Simulation summary

DFT (r2SCAN) gives the hcp Ru(0001) / 7.2 C atoms per nm² / CsCl-type RuAl(110) junction (listed from the bottom up, matched at 15:8 surface cells, strained by up to 2%, close-packed rows parallel) (remark: an idealized interface) a mean Bader charge of the interlayer's C atoms of -1.04 e, a shortest C-Al distance of 2.04 Å and a shortest C-Ru distance of 1.90 Å.

DFT (r2SCAN) gives the C11b-MoSi2(110)/C (7.1 nm⁻²)/C11b-MoSi2(110) stack (listed from the bottom up, close-packed rows parallel) (remark: an idealized interface; a lower structure may exist) a mean Bader charge of the interlayer's C atoms of -1.11 e, a shortest C-Si distance of 1.89 Å and a shortest C-Mo distance of 2.16 Å.

DFT (r2SCAN) gives the C-decorated bcc Mo(110)/fcc Cu(111) interface (7.8 C atoms per nm²) (listed from the bottom up, matched at 11:14 surface cells, strained by up to 1.7%, each crystal's close-packed rows turned from the last one's by 4°) (remark: an idealized interface; a lower structure may exist) a mean Bader charge of the interlayer's C atoms of -1.47 e, a shortest C-Cu distance of 2.07 Å and a shortest C-Mo distance of 1.99 Å.

DFT (r2SCAN) gives the body-centred cubic W(110) / C / body-centred cubic W(110) stack with C at 3.5 × 10¹⁴ cm⁻² (listed from the bottom up, close-packed rows parallel) (remark: an idealized interface) a mean Bader charge of the interlayer's C atoms of -1.71 e and a shortest C-W distance of 1.99 Å.